{"formula": "bare (111) slab of bixbyite-phase In2O3", "case": "surface In atom (bonded to 5 O, and to F of the adsorbate; 0.8 Å below the adsorbate-free surface's top heavy atom; one of 2 alike) beside reacted F2 (split into 2 × F (on In)), coverage 0.56 per nm²", "xc": "HSE06 ΔSCF on r²SCAN+rVV10 geometries", "remark": "its lab check passed, but had no case like this; its calibration, in a metal, may not carry over; other products may be lower", "In 3d5/2 BE (vs. E_vac of the adsorbate-free surface, one-point calibration to experiment) [eV]": 449.32}
{"formula": "hydroxylated α-cristobalite SiO2(101) (single silanols, 4.9 OH/nm²)", "case": "In atom (in CH5InN; bonded to N and C, and to 2 O of the surface) of the adsorbed product of the step O-InMe2* + NH3 → O-InMe(NH2)* + CH4 (earlier: InMe3 binds at O-H and loses Me as CH4), coverage 0.61 per nm²", "xc": "HSE06 ΔSCF on r²SCAN+rVV10 geometries", "remark": "its lab check passed, but had no case like this; its calibration, in a metal, may not carry over; the product may have lower forms", "In 3d5/2 BE (vs. E_vac of the adsorbate-free surface, one-point calibration to experiment) [eV]": 451.20}
{"formula": "bare In0.5Ga0.5As (110) substrate", "case": "surface In atom (bonded to 3 As, and to N of the adsorbate; 0.4 Å below the adsorbate-free surface's top heavy atom) beside intact adsorbed SiMe3(NMe2), coverage 0.69 per nm²", "xc": "r²SCAN ΔSCF on r²SCAN+rVV10 geometries", "remark": "its lab check passed, but had no case like this; the alloy is an ordered stand-in; its calibration, in a metal, may not carry over", "In 3d5/2 BE (vs. E_vac of the adsorbate-free surface, one-point calibration to experiment) [eV]": 449.14}
{"formula": "OH-terminated Si(111) (one OH per surface Si atom)", "case": "In atom (in C2H6In; bonded to 2 C, and to O of the surface) of reacted InMe3 (split into C2H7InO (with OH from the slab, with no bond to the surface) and CH3 (on Si)), coverage 0.87 per nm²", "xc": "HSE06 ΔSCF on r²SCAN+rVV10 geometries", "remark": "its lab check passed, but had no case like this; an idealized termination; its calibration, in a metal, may not carry over; other products may be lower; less sure, as electrons probably drifted into a level that the hole pulls down", "In 3d5/2 BE (vs. E_vac of the adsorbate-free surface, one-point calibration to experiment) [eV]": 450.27}
{"formula": "bare InP(110)", "case": "surface In atom (bonded to 3 P, and to N of the adsorbate; 0.3 Å below the adsorbate-free surface's top heavy atom; one of 2 alike) beside the adsorbed product of the step N2H4 → NHNH2* + H* (N2H4 dissociates at a bond to H), coverage 0.68 per nm²", "xc": "r²SCAN ΔSCF on r²SCAN+rVV10 geometries", "remark": "its lab check passed, but had no case like this; its calibration, in a metal, may not carry over; the product may have lower forms", "In 3d5/2 BE (vs. E_vac of the adsorbate-free surface, one-point calibration to experiment) [eV]": 449.10}
{"formula": "bare InAs (110) substrate", "case": "surface In atom (bonded to 3 As, and to Cl of the adsorbate; 0.3 Å below the adsorbate-free surface's top heavy atom) beside the adsorbed product of the step HfCl4 → HfCl3* + Cl*, coverage 0.64 per nm²", "xc": "PBEsol ΔSCF on r²SCAN+rVV10 geometries", "remark": "its lab check passed, but had no case like this; its calibration, in a metal, may not carry over; the product may have lower forms", "In 3d5/2 BE (vs. E_vac of the adsorbate-free surface, one-point calibration to experiment) [eV]": 449.00}